First-principles data

1. Si solute at the Σ19(116)[1-10] symmetric tilt GB in bcc Mo, 1.63 solute atoms per nm²: DFT (PBEsol) (remark: the same calculation in r2SCAN missed its lab check) impurity segregation energy at its preferred segregation site, relative to its preferred site in bulk molybdenum (negative if bound) -1.51 eV